HISS predicts that V_O with 2 N substituting for 2 adjacent O, near the amorphous Al2O3/amorphous In3GaZn2O8 interface (within non-crystalline In3GaZn2O8, 0.4 Å from interface no. 1) (remark: one site in one model; shallow levels aren't counted; involves a charge at which two N have bonded as N2 or its anion; includes a wider rearrangement of the stack) has an equilibrium trap charge state with EF at Ev of a-In3GaZn2O8 of 6 e.
TASK predicts that N_O near the a-HfO2/a-In3GaZn2O8 interface (layer: amorphous In3GaZn2O8, distance from interface 1: 0.5 Å, bonded atoms: 1 Ga + 1 Hf + 1 Zn) (remark: one site in one model; shallow levels aren't counted; includes a wider rearrangement of the stack; a more oxidized form may be more stable) has an equilibrium trap charge state with EF at Ev of a-In3GaZn2O8 of 5 e and a thermodynamically stable charge state for EF at the a-In3GaZn2O8 CBM of -1 e.